First-principles data

ωB97X-D3(BJ) gives gaseous WF4Cl⁻ (triplet, anion of: chlorotetrafluorotungsten) a highest Hirshfeld spin population on one F atom of 0.10 and a Hirshfeld spin population on the Cl atom of 0.11.